{"formula": "c-In2O3", "case": "Zn_In–Si_In pair, charge +1, spin 1/2, on the In site with 6 O at a mean 2.19 Å and the In site with 6 O at a mean 2.19 Å, about C1 symmetry, nucleus: In with 5 O at 2.09 to 2.19 Å, 4.31 Å from the atom with the most spin", "xc": "r2SCAN on HSE06 geometries", "remark": "a lower, rearranged state exists; the isotropic part lacks core polarization", "isotropic hyperfine coupling constant a_iso for ¹¹⁵In [MHz]": -20.1, "axial hyperfine parameter b for indium-115 (with A∥ = a + 2b) [MHz]": 0.30}